Computed values

We ran rev-vdW-DF2 on BaSn3O4 (Cm) (on the lattice of PbSn3O4) and found that its average nearest-neighbor distance is 2.186 angstrom and its average nearest-neighbor distance at the 4-coordinate Ba site is 2.545 angstrom.
When orthorhombic BaSrZr₂O₆ (Cmcm) (under biaxial strain of +1.6% in the (001) plane, other dimensions fixed) is calculated with r2SCAN, the average nearest-neighbor distance is 2.246 angstrom, the shortest O–neighbor distance in the first coordination shell is 2.104 angstrom and the first-shell O bond distance (max.) is 2.136 angstrom.